Computed values

## BeAs2 (space group C2/c), at 4 GPa
PBEsol results
remark: doubtful: the gap is so narrow that the bands may be inverted
electron band mass: 0.14 m_e

## C4Nb2SiTi (space group #156)
r2SCAN+SOC results
formation enthalpy: -0.1 eV atom⁻¹